Relaxed structures from a DFT study of these cases:
- a Si vacancy with added 2 H near the interface of Si3N4 on Si(001)
- a Si vacancy near the interface of Si3N4 on Si(001)

They can include metastable forms and reference structures, such as a clean host or a free molecule. Learned potentials proposed many of the starting structures, and made any amorphous part.

A periodic cell (H20N72Si162, charge +1, net moment 1 μB), relaxed in r2SCAN:
254
Lattice="11.5491 0 0 0 11.5491 0 0.5542 0.4135 28.1478" pbc="T T T"
N 6.821 3.535 0.023
Si 6.555 8.955 0.041
N 11.368 5.059 0.095
N 6.538 10.641 0.122
H 0.048 6.029 0.282
N 4.007 3.991 0.436
N 4.132 0.239 0.549
Si 9.706 0.454 0.798
Si 9.745 8.461 0.92
Si 9.9 4.551 0.99
Si 2.454 3.498 1.135
Si 5.602 3.81 1.208
Si 2.525 11.538 1.222
Si 2.808 7.717 1.347
Si 5.615 11.418 1.405
Si 5.21 7.826 1.554
Si 9.956 2.352 2.233
Si 2.108 5.661 2.377
Si 9.762 6.376 2.392
Si 5.872 5.795 2.533
Si 9.644 10.171 2.474
Si 5.965 1.915 2.575
Si 2.155 9.639 2.578
Si 2.253 1.818 2.692
Si 5.705 9.673 2.932
Si 8.017 2.125 3.736
Si 0.164 6.013 3.742
Si 0.191 2.112 3.809
Si 7.867 6.011 3.8
Si 0.095 9.839 3.793
Si 3.956 5.737 3.918
Si 7.826 9.801 3.953
Si 4.125 1.897 4.063
Si 3.833 9.696 4.234
Si 0.16 0.178 5.222
Si 7.891 0.219 5.24
Si 7.926 4.026 5.152
Si 0.17 4.052 5.16
Si 0.155 7.877 5.188
Si 4.037 3.881 5.329
Si 7.842 7.842 5.275
Si 3.94 7.659 5.351
Si 3.995 0.082 5.507
Si 9.802 0.114 6.635
Si 2.062 3.961 6.609
Si 6.011 3.961 6.596
Si 9.815 3.973 6.58
Si 5.923 7.77 6.648
Si 9.793 7.788 6.608
Si 2.012 0.138 6.721
Si 6.005 0.123 6.704
Si 2.016 7.778 6.66
Si 2.048 2.075 8.04
Si 5.971 2.072 8.022
Si 9.804 2.052 7.999
Si 5.964 5.845 8.012
Si 2.056 5.854 8.014
Si 9.801 5.861 8.002
Si 2.067 9.701 8.016
Si 5.959 9.697 8.011
Si 9.795 9.701 8.002
Si 7.878 2.034 9.395
Si 11.707 2.045 9.42
Si 4.016 2.053 9.366
Si 4.01 5.849 9.353
Si 7.875 5.821 9.393
Si 11.713 5.828 9.399
Si 4.015 9.691 9.359
Si 7.864 9.661 9.389
Si 11.718 9.661 9.397
Si 4.026 7.752 10.745
Si 4.019 11.629 10.683
Si 7.831 11.62 10.71
Si 11.744 11.614 10.71
Si 7.884 3.924 10.826
Si 4.006 3.958 10.768
Si 11.736 3.95 10.821
Si 7.846 7.727 10.771
Si 11.739 7.727 10.789
Si 9.789 11.619 11.995
Si 9.782 7.708 12.107
Si 2.133 11.606 12.079
Si 5.895 11.568 12.097
Si 2.124 3.937 12.204
Si 5.907 3.902 12.163
Si 9.834 3.942 12.194
Si 2.136 7.703 12.167
Si 5.917 7.686 12.168
Si 9.77 9.707 13.327
Si 9.839 1.924 13.416
Si 2.134 1.946 13.487
Si 5.818 1.929 13.469
Si 5.909 9.629 13.494
Si 2.15 9.682 13.453
Si 5.903 5.773 13.624
Si 9.819 5.872 13.599
Si 2.192 5.825 13.668
Si 7.843 1.923 14.606
Si 11.683 9.75 14.616
Si 7.917 9.655 14.739
Si 11.759 1.938 14.808
Si 4.01 9.551 14.933
Si 3.946 1.869 14.994
Si 7.858 5.776 14.961
Si 11.774 5.994 14.967
Si 4.084 5.687 15.208
Si 7.846 11.626 16
Si 7.815 3.683 16.11
Si 11.637 3.9 16.052
Si 7.979 7.799 16.194
Si 11.848 8.083 16.222
Si 3.931 11.428 16.336
Si 4.33 7.731 16.476
Si 3.941 3.606 16.64
Si 11.87 0.762 16.891
Si 9.749 3.221 17.322
N 1.454 8.884 17.296
Si 1.822 10.616 17.307
Si 9.591 0.722 17.427
Si 9.881 8.233 17.406
H 9.815 9.752 17.386
Si 6.029 11.569 17.493
Si 6.266 8.392 17.605
Si 6.134 3.139 17.678
Si 1.653 3.377 17.692
H 1.194 6.626 17.673
N 3.656 7.545 18.105
N 0.972 1.801 18.268
N 6.205 10.024 18.305
N 6.273 1.471 18.498
Si 1.98 7.651 18.455
N 9.772 4.1 18.88
N 6.632 4.276 18.95
N 1.302 4.572 18.926
N 6.17 7.315 18.973
H 6.899 10.055 19.059
N 4.074 5.164 19.371
Si 4.592 6.824 19.369
H 6.999 6.939 19.408
H 3.456 9.477 19.504
Si 9.835 11.207 19.497
Si 1.447 10.482 19.579
Si 8.203 4.085 19.683
Si 11.31 4.356 19.747
Si 9.819 8.644 19.699
N 2.557 9.23 19.911
N 11.273 9.873 19.86
Si 0.586 1.483 19.991
Si 2.437 5.236 20.052
N 1.805 6.876 20.084
Si 6.414 1.71 20.236
Si 5.343 4.309 20.175
N 8.785 10.031 20.168
N 10.564 0.841 20.434
N 7.828 2.632 20.633
N 11.937 3.004 20.634
H 9.932 1.594 20.71
N 5.086 2.729 20.69
N 1.622 11.775 20.713
H 11.212 10.089 20.864
H 4.09 10.648 20.873
N 9.175 7.741 21.017
N 8.36 5.067 21.11
N 4.222 7.266 21.084
Si 2.673 7.974 21.12
H 6.053 8.739 21.067
N 10.977 5.197 21.266
N 6.025 0.637 21.548
N 2.877 4.712 21.697
N 5.689 5.126 21.668
H 6.505 5.724 21.696
Si 9.563 6.167 21.712
Si 8.283 9.213 21.651
N 6.567 9.3 21.745
N 3.982 10.628 21.886
Si 8.268 3.609 22.014
Si 11.214 3.588 22.036
Si 4.888 1.873 22.173
Si 4.218 5.85 22.158
Si 2.632 11.704 22.188
N 3.156 1.785 22.318
Si 5.692 10.673 22.334
N 9.77 2.848 22.396
H 11.444 8.956 22.581
Si 2.462 3.325 22.724
N 2.259 8.305 22.714
H 10.938 11.762 22.793
N 11.204 8.031 22.922
N 0.806 3.16 23.182
N 8.921 9.561 23.247
N 9.286 6.42 23.446
N 7.955 3.832 23.723
Si 1.091 7.538 23.685
N 2.061 11.003 23.702
N 5.422 2.086 23.825
Si 9.778 8.094 23.837
N 10.854 11.572 23.793
N 8.213 0.998 23.872
Si 9.098 2.465 23.923
N 4.174 6.108 23.874
N 1.351 5.919 24.002
N 6.059 10.889 24.024
Si 2.627 9.379 24.054
H 4.357 7.976 24.16
Si 9.199 11.122 24.191
N 3.094 3.679 24.265
Si 6.579 0.947 24.47
Si 8.358 5.342 24.503
H 0.568 5.46 24.465
N 4.245 8.937 24.486
Si 2.794 5.332 24.712
Si 0.779 11.637 24.736
Si 11.992 2.849 24.807
N 7.021 6.344 24.872
Si 4.421 2.884 25.03
Si 5.448 5.739 24.981
N 10.292 2.577 25.06
N 1.393 8.556 25.066
Si 5.492 9.81 25.245
N 1.283 1.576 25.499
N 10.107 8.439 25.523
N 5.189 4.232 25.747
N 11.938 4.199 25.855
N 8.8 10.868 25.861
N 9.082 4.902 26.028
N 11.919 10.763 26.093
N 6.561 1.051 26.207
Si 10.315 3.781 26.248
Si 11.7 9.081 26.153
N 3.901 1.805 26.284
N 6.965 8.869 26.268
Si 8.817 9.25 26.345
Si 6.748 7.115 26.438
N 2.777 5.422 26.456
N 5.15 6.608 26.536
N 4.691 10.622 26.478
Si 2.284 1.776 26.925
H 3.949 10.107 26.934
Si 7.982 0.41 27.047
Si 4.999 0.679 26.975
Si 4.409 5.14 27.047
Si 1.393 4.645 27.142
H 10.323 3.278 27.621
Si 8.546 5.09 27.696
N 7.752 6.592 27.687
Si 11.995 11.093 27.784
N 9.024 1.346 27.91
N 2.032 3.242 27.911
N 11.618 9.254 27.939
N 8.843 9.005 28.046
N 2.022 11.928 27.967
H 7.725 2.983 28.128
H 8.347 7.315 28.084
H 2.975 8.291 28.062

A periodic cell (H20N72Si162), relaxed in r2SCAN:
254
Lattice="11.5491 0 0 0 11.5491 0 0.5542 0.4135 28.1478" pbc="T T T"
N 6.831 3.54 0.029
Si 6.563 8.959 0.03
N 11.377 5.06 0.099
N 6.551 10.646 0.127
H 0.048 6.034 0.271
N 4.011 3.988 0.445
N 4.141 0.243 0.557
Si 9.709 0.459 0.8
Si 9.743 8.468 0.924
Si 9.904 4.557 0.984
Si 2.457 3.498 1.136
Si 5.608 3.813 1.209
Si 2.532 11.541 1.224
Si 2.808 7.721 1.342
Si 5.624 11.419 1.406
Si 5.212 7.833 1.546
Si 9.955 2.358 2.233
Si 2.105 5.664 2.37
Si 9.759 6.382 2.388
Si 5.87 5.802 2.527
Si 9.638 10.18 2.476
Si 5.967 1.918 2.576
Si 2.153 9.642 2.574
Si 2.252 1.82 2.694
Si 5.703 9.675 2.931
Si 8.015 2.132 3.738
Si 0.16 6.019 3.736
Si 0.188 2.117 3.808
Si 7.864 6.018 3.796
Si 0.09 9.846 3.788
Si 3.951 5.744 3.91
Si 7.822 9.809 3.953
Si 4.124 1.903 4.062
Si 3.828 9.705 4.228
Si 0.153 0.183 5.22
Si 7.882 0.226 5.242
Si 7.915 4.035 5.151
Si 0.16 4.06 5.156
Si 0.147 7.885 5.181
Si 4.026 3.889 5.321
Si 3.93 7.668 5.34
Si 7.835 7.85 5.269
Si 3.988 0.088 5.506
Si 9.794 0.121 6.634
Si 2.05 3.97 6.604
Si 5.995 3.972 6.59
Si 9.805 3.983 6.577
Si 2.007 7.789 6.65
Si 5.911 7.783 6.632
Si 9.785 7.797 6.601
Si 2.003 0.144 6.719
Si 5.994 0.13 6.707
Si 2.032 2.084 8.033
Si 5.951 2.084 8.018
Si 9.789 2.061 7.995
Si 2.041 5.867 8.002
Si 5.94 5.864 7.995
Si 9.787 5.874 7.995
Si 2.055 9.706 8.014
Si 5.946 9.698 8.008
Si 9.784 9.707 7.999
Si 3.991 5.873 9.343
Si 7.859 2.046 9.387
Si 3.995 2.064 9.362
Si 11.692 2.056 9.415
Si 7.846 5.841 9.368
Si 11.702 5.846 9.389
Si 4.002 9.694 9.358
Si 7.851 9.661 9.386
Si 11.705 9.666 9.395
Si 3.988 3.982 10.748
Si 3.997 11.634 10.676
Si 7.801 11.626 10.695
Si 11.724 11.621 10.701
Si 7.856 3.954 10.796
Si 11.723 3.97 10.806
Si 7.83 7.724 10.77
Si 11.719 7.734 10.793
Si 3.996 7.761 10.758
Si 9.759 11.624 11.971
Si 5.885 3.914 12.139
Si 9.761 7.697 12.114
Si 2.113 11.609 12.072
Si 5.868 11.579 12.094
Si 2.115 3.974 12.189
Si 9.804 3.992 12.152
Si 2.107 7.728 12.192
Si 5.896 7.694 12.167
Si 9.799 1.974 13.328
Si 9.694 9.7 13.294
Si 2.14 1.976 13.438
Si 5.802 1.949 13.454
Si 5.866 9.639 13.495
Si 2.081 9.703 13.481
Si 5.911 5.773 13.607
Si 9.831 5.868 13.634
Si 2.173 5.84 13.691
Si 7.835 1.936 14.573
Si 11.566 9.773 14.632
Si 11.725 1.973 14.671
Si 7.862 9.665 14.739
Si 3.934 1.891 14.982
Si 7.852 5.757 14.961
Si 3.97 9.58 14.952
Si 11.785 5.936 15.063
Si 4.102 5.701 15.184
Si 11.529 11.649 16.047
Si 7.8 11.658 15.982
Si 7.874 3.663 16.112
Si 11.716 3.784 16.127
Si 7.939 7.783 16.168
Si 11.743 8.098 16.242
Si 3.877 11.47 16.358
Si 4.297 7.7 16.521
H 2.377 8.79 16.527
Si 4.008 3.653 16.608
N 1.56 8.971 17.13
Si 9.808 3.14 17.331
H 9.566 9.756 17.297
Si 9.63 0.646 17.356
Si 9.787 8.271 17.441
Si 1.71 10.824 17.386
Si 6.004 11.593 17.487
Si 6.239 8.407 17.607
Si 6.181 3.148 17.679
Si 1.827 3.427 17.751
N 3.528 7.459 18.098
H 0.726 7.081 18.15
N 6.248 10.045 18.264
H 2.486 1.292 18.498
N 6.281 1.484 18.503
N 1.691 1.904 18.641
Si 1.935 7.79 18.726
N 9.809 4.058 18.88
N 6.665 4.284 18.948
N 1.316 4.651 18.894
N 6.108 7.322 18.954
H 6.96 10.086 19.004
N 4.101 5.148 19.4
Si 4.532 6.836 19.386
H 6.928 7.012 19.456
Si 9.969 11.169 19.481
N 11.189 9.883 19.629
Si 8.237 4.087 19.677
Si 11.348 4.391 19.744
Si 9.852 8.736 19.722
Si 1.293 10.405 19.687
N 2.311 9.112 19.91
Si 0.772 1.515 20.1
Si 2.472 5.189 20.101
N 10.679 0.947 20.235
Si 6.435 1.711 20.246
Si 5.385 4.321 20.19
N 1.88 6.776 20.238
N 8.776 10.116 20.182
H 10.025 1.717 20.35
N 7.85 2.638 20.634
N 5.118 2.741 20.707
N 0.442 3.061 20.653
N 1.595 11.692 20.831
H 3.968 10.342 20.898
N 9.197 7.789 21.021
N 8.386 5.084 21.094
N 4.256 7.291 21.118
H 6.053 8.682 21.135
Si 2.673 7.989 21.167
N 10.983 5.225 21.262
N 6.023 0.631 21.551
Si 8.303 9.261 21.636
N 2.94 4.654 21.728
N 5.732 5.141 21.681
H 6.526 5.768 21.688
Si 9.575 6.206 21.7
N 6.585 9.291 21.755
N 3.984 10.548 21.9
Si 8.29 3.629 22.006
Si 11.229 3.62 22.04
Si 4.901 1.871 22.175
Si 4.247 5.852 22.165
Si 2.661 11.646 22.222
N 3.175 1.745 22.331
Si 5.691 10.654 22.313
N 9.79 2.871 22.398
H 11.45 8.885 22.431
Si 2.486 3.293 22.745
N 2.305 8.294 22.781
H 11 11.655 22.792
N 11.227 8.028 22.924
N 0.819 3.159 23.189
N 8.934 9.585 23.252
N 9.284 6.442 23.44
N 7.966 3.845 23.718
Si 1.104 7.542 23.703
N 5.436 2.091 23.831
Si 9.793 8.118 23.82
N 2.104 10.99 23.764
N 10.88 11.575 23.802
N 8.225 1.003 23.874
Si 9.11 2.473 23.912
N 4.191 6.089 23.887
N 1.363 5.917 24.009
N 6.051 10.891 24.017
Si 2.651 9.361 24.106
H 4.387 7.968 24.183
Si 9.22 11.13 24.186
N 3.096 3.659 24.293
Si 6.588 0.943 24.462
Si 8.37 5.356 24.491
H 0.576 5.451 24.455
N 4.262 8.91 24.553
Si 2.804 5.322 24.711
Si 11.997 2.843 24.808
Si 0.798 11.628 24.751
N 7.028 6.346 24.882
Si 4.436 2.879 25.04
Si 5.461 5.729 24.991
N 10.295 2.575 25.064
N 1.4 8.539 25.108
Si 5.509 9.815 25.25
N 1.285 1.574 25.515
N 10.115 8.443 25.522
N 5.205 4.224 25.763
N 11.944 4.193 25.86
N 8.813 10.876 25.863
N 9.091 4.912 26.025
N 11.92 10.763 26.112
N 6.57 1.049 26.206
Si 10.319 3.784 26.243
Si 11.702 9.079 26.165
N 3.911 1.802 26.296
N 6.979 8.873 26.275
Si 8.829 9.256 26.339
Si 6.757 7.116 26.441
N 2.787 5.417 26.462
N 4.715 10.62 26.495
N 5.164 6.599 26.552
Si 2.292 1.776 26.928
H 3.967 10.104 26.938
Si 7.992 0.414 27.043
Si 5.012 0.68 26.979
Si 1.401 4.644 27.141
Si 4.417 5.135 27.052
H 10.317 3.288 27.62
Si 8.553 5.096 27.69
N 7.761 6.598 27.695
Si 12.001 11.093 27.795
N 9.027 1.351 27.916
N 2.036 3.242 27.918
N 8.851 9.009 28.044
N 11.623 9.255 27.958
N 2.028 11.931 27.976
H 7.734 2.989 28.129
H 8.366 7.321 28.075
H 2.974 8.297 28.058

A periodic cell (H20N72Si162), relaxed in r2SCAN:
254
Lattice="11.5491 0 0 0 11.5491 0 0.5542 0.4135 28.1478" pbc="T T T"
N 6.841 3.535 0.025
Si 6.574 8.953 0.031
N 11.388 5.053 0.09
N 6.561 10.64 0.123
H 0.064 6.025 0.27
N 4.022 3.981 0.442
N 4.15 0.228 0.552
Si 9.718 0.454 0.797
Si 9.753 8.46 0.923
Si 9.916 4.551 0.981
Si 2.467 3.495 1.137
Si 5.619 3.809 1.209
Si 2.54 11.533 1.222
Si 2.815 7.719 1.34
Si 5.634 11.414 1.405
Si 5.219 7.829 1.545
Si 9.962 2.354 2.232
Si 2.113 5.663 2.37
Si 9.767 6.376 2.385
Si 5.877 5.799 2.527
Si 9.645 10.175 2.471
Si 5.973 1.915 2.576
Si 2.158 9.639 2.573
Si 2.259 1.816 2.693
Si 5.711 9.672 2.929
Si 8.021 2.133 3.739
Si 0.166 6.019 3.737
Si 0.194 2.119 3.809
Si 7.871 6.019 3.795
Si 0.095 9.848 3.786
Si 3.958 5.744 3.911
Si 7.829 9.81 3.951
Si 4.13 1.905 4.063
Si 3.834 9.706 4.226
Si 0.155 0.185 5.221
Si 7.886 0.227 5.242
Si 7.919 4.038 5.153
Si 0.162 4.063 5.159
Si 0.15 7.888 5.179
Si 4.032 3.892 5.326
Si 3.934 7.671 5.339
Si 7.84 7.853 5.267
Si 3.991 0.089 5.505
Si 9.795 0.125 6.636
Si 2.053 3.977 6.606
Si 6 3.978 6.597
Si 9.805 3.992 6.584
Si 2.01 7.795 6.648
Si 5.913 7.788 6.631
Si 9.788 7.805 6.601
Si 2.005 0.147 6.718
Si 5.997 0.131 6.705
Si 2.03 2.088 8.031
Si 5.952 2.084 8.018
Si 9.786 2.067 7.997
Si 2.041 5.877 8.004
Si 5.944 5.876 8.001
Si 9.786 5.889 8.001
Si 2.055 9.711 8.015
Si 5.947 9.701 8.011
Si 9.784 9.713 8.004
Si 3.99 5.886 9.345
Si 7.855 2.049 9.392
Si 3.993 2.068 9.358
Si 11.69 2.063 9.413
Si 7.846 5.87 9.381
Si 11.702 5.861 9.392
Si 4.001 9.701 9.36
Si 7.849 9.668 9.392
Si 11.706 9.674 9.398
Si 3.982 3.988 10.739
Si 3.992 11.642 10.677
Si 7.799 11.626 10.706
Si 11.722 11.631 10.703
Si 7.848 3.969 10.782
Si 11.719 3.98 10.799
Si 11.719 7.748 10.804
Si 3.992 7.774 10.767
Si 7.825 7.751 10.804
Si 9.761 11.62 11.979
Si 5.881 3.946 12.125
Si 9.79 3.999 12.131
Si 9.77 7.721 12.139
Si 2.109 11.619 12.076
Si 5.859 11.592 12.098
Si 2.11 3.983 12.177
Si 2.105 7.742 12.207
Si 5.875 7.733 12.199
Si 9.793 1.985 13.307
Si 9.725 9.72 13.345
Si 2.137 1.99 13.433
Si 5.819 1.983 13.427
Si 2.073 9.722 13.498
Si 5.815 9.683 13.542
Si 5.879 5.792 13.613
Si 9.81 5.857 13.62
Si 2.158 5.838 13.685
Si 7.84 1.952 14.566
Si 11.71 1.95 14.652
Si 7.845 9.679 14.731
Si 11.605 9.75 14.709
Si 3.966 1.959 14.944
Si 7.829 5.771 14.946
Si 11.757 5.893 15.035
Si 3.897 9.642 15.03
Si 4.07 5.744 15.201
Si 7.821 11.668 15.971
Si 7.886 3.682 16.102
Si 11.731 3.756 16.105
Si 11.598 11.656 16.089
Si 7.86 7.795 16.151
Si 11.71 7.995 16.245
Si 3.906 11.612 16.383
Si 4.021 3.669 16.615
Si 4.183 7.752 16.553
H 2.095 9.225 16.784
H 9.573 9.742 17.239
Si 9.655 0.665 17.33
Si 9.825 3.15 17.313
N 1.391 8.673 17.265
Si 9.73 8.246 17.385
Si 6.033 11.629 17.477
Si 6.163 8.43 17.583
Si 1.817 11.775 17.649
Si 6.206 3.167 17.677
Si 1.829 3.346 17.741
N 3.48 7.4 18.127
N 6.217 10.071 18.25
H 0.501 7.005 18.425
N 6.321 1.506 18.503
N 1.573 1.748 18.548
Si 1.844 7.694 18.709
N 9.847 4.061 18.869
N 1.383 4.572 18.903
N 6.089 7.349 18.939
N 6.708 4.296 18.951
H 6.946 10.087 18.974
N 4.145 5.129 19.411
Si 4.529 6.828 19.383
H 6.927 7.032 19.405
Si 9.936 11.168 19.442
Si 1.287 10.308 19.452
N 11.17 9.903 19.558
Si 8.28 4.088 19.669
Si 11.383 4.385 19.732
Si 9.843 8.721 19.656
N 2.27 9.063 19.894
Si 0.694 1.508 20.041
Si 2.522 5.147 20.103
N 8.769 10.098 20.148
Si 6.477 1.715 20.238
Si 5.438 4.33 20.198
N 10.631 0.907 20.295
N 1.901 6.709 20.271
H 9.976 1.669 20.462
N 7.896 2.635 20.627
N 0.455 3.035 20.642
N 5.172 2.75 20.718
H 3.959 10.282 20.892
N 1.446 11.607 20.944
N 9.239 7.787 21
N 8.425 5.08 21.088
N 4.267 7.287 21.121
Si 2.669 7.957 21.15
H 6.09 8.689 21.092
N 11.017 5.206 21.259
H 0.612 11.274 21.437
N 6.058 0.624 21.541
Si 8.333 9.249 21.613
N 2.985 4.615 21.73
N 5.774 5.154 21.691
H 6.548 5.805 21.691
Si 9.612 6.205 21.689
N 6.613 9.273 21.745
N 4.013 10.539 21.88
Si 8.32 3.631 22
Si 11.255 3.609 22.034
Si 4.945 1.867 22.165
Si 4.273 5.846 22.16
N 3.207 1.72 22.29
Si 5.729 10.643 22.293
Si 2.729 11.625 22.276
N 9.816 2.864 22.404
H 11.459 8.838 22.389
Si 2.515 3.272 22.738
H 10.915 0.377 22.844
N 2.314 8.291 22.772
N 11.24 8.002 22.917
N 0.845 3.125 23.177
N 8.957 9.578 23.239
N 9.297 6.435 23.43
N 7.984 3.84 23.711
Si 1.121 7.524 23.692
N 5.452 2.076 23.829
Si 9.806 8.108 23.812
N 2.13 10.977 23.78
N 10.892 11.59 23.806
N 8.244 0.996 23.869
Si 9.121 2.473 23.915
N 4.206 6.072 23.883
N 1.383 5.898 23.994
N 6.069 10.877 24.003
Si 2.667 9.332 24.111
H 4.412 7.958 24.162
Si 9.23 11.119 24.186
N 3.114 3.633 24.291
H 0.596 5.44 24.448
Si 6.605 0.929 24.457
Si 8.384 5.353 24.485
N 4.281 8.893 24.546
Si 2.822 5.302 24.702
Si 12.015 2.837 24.804
Si 0.812 11.627 24.758
N 7.042 6.338 24.878
Si 4.457 2.865 25.043
Si 5.476 5.718 24.987
N 10.312 2.574 25.06
N 1.41 8.52 25.103
Si 5.528 9.801 25.242
N 1.301 1.568 25.515
N 10.126 8.434 25.514
N 5.223 4.213 25.76
N 11.962 4.19 25.851
N 8.823 10.862 25.858
N 9.105 4.906 26.02
N 11.928 10.747 26.101
N 6.583 1.035 26.199
Si 10.336 3.782 26.239
Si 11.713 9.063 26.161
N 3.926 1.79 26.294
N 6.99 8.864 26.267
Si 8.839 9.243 26.335
Si 6.769 7.107 26.439
N 2.803 5.403 26.452
N 5.177 6.589 26.547
N 4.726 10.609 26.48
Si 2.308 1.769 26.93
H 3.989 10.085 26.933
Si 8.005 0.405 27.04
Si 5.025 0.664 26.976
Si 4.431 5.125 27.049
Si 1.416 4.637 27.137
H 10.341 3.283 27.615
Si 8.566 5.089 27.687
N 7.774 6.591 27.691
Si 12.009 11.085 27.789
N 9.041 1.346 27.905
N 2.049 3.235 27.914
N 8.861 9.002 28.04
N 11.632 9.246 27.951
N 2.037 11.921 27.969
H 7.743 2.983 28.127
H 8.375 7.313 28.077
H 2.983 8.295 28.056
